PBEsol on HSE06 geometries predicts that C on O's site next to a vacancy of O in HfO2 (Pca21) (charge -1, spin 1/2, on the O site with 3 Hf at a mean 2.10 Å and the O site with 4 Hf at a mean 2.18 Å, about C1 symmetry, nucleus: O with 3 Hf at 2.05 to 2.17 Å, 3.74 Å from the atom with the most spin) (remark: this charge is never the stable one; the electron may be partly the host's own) has an isotropic ¹⁷O HFCC of -7.33 MHz, a ¹⁷O anisotropic HFCC A_aniso (A∥ = A_iso + 2A_aniso) of -2.41 MHz, a ¹⁷O nuclear quadrupole coupling e²Qq/h of 1.43 MHz and a net spin within the atom's Voronoi cell of 0.039 electrons.

r2SCAN on HSE06 geometries gives copper at an interstitial site adjacent to a boron atom occupying a silicon lattice site in quartz (SiO2) (No. 154) (charge +1, spin 1/2, about C1 symmetry, nucleus: O with 2 Si at 1.68 to 1.69 Å and 1 Cu at 1.93 Å, 1.93 Å from the atom with the most spin) (remark: in a test radical the isotropic part was over 25% off the all-electron value) an isotropic ¹⁷O HFCC of -16.5 MHz and a ¹⁷O anisotropic HFCC A_aniso (A∥ = A_iso + 2A_aniso) of -7.37 MHz.

PBEsol on HSE06 geometries gives copper at an interstitial site in corundum (Al2O3) (charge 0, spin 1/2, about C1 symmetry, nucleus: O with 4 Al at 1.80 to 2.21 Å and 1 Cu at 2.22 Å, 2.21 Å from the atom with the most spin) (remark: this charge is never the stable one) an isotropic ¹⁷O HFCC of -157 MHz, a ¹⁷O anisotropic HFCC A_aniso (A∥ = A_iso + 2A_aniso) of -12.7 MHz, a ¹⁷O nuclear quadrupole coupling e²Qq/h of 1.54 MHz and a net spin within the atom's Voronoi cell of 0.094 electrons.